Crystal  Space group  Functional  Remark  Density of states within about 0.4 eV of the Fermi level [states/eV per atom]  Shear modulus (Hill average) [GPa]  Young's modulus (Hill average) [GPa]  Highest zone-centre vibration of the computed cell [cm⁻¹]  Energy of mixing from TaPSe and TaPTe in the Immm structure [meV/atom]  Poisson's ratio (Hill average)
Ta4P4Te3Se  C2  PBEsol  doubtful: it relaxed to a cell whose proportions differ from the given one's by over 8%  0.446  74.33  185.7  348.9  15.57  0.249